Simulation summary

crystal, space group, case, functional, dilatation ΔV/V [%]
hexagonal niobium diboride, -, at 10 GPa, GGA-PBE, -3.212
ordered CdSe0.25Te0.75, R3m, at 4 GPa, GGA-PBE, -8.398
zinc silicon nitride, P3m1, at 1.5 GPa, GGA-PBE, -0.871
tetragonal hafnium dioxide, -, at 12 GPa, DFT-LDA, -4.630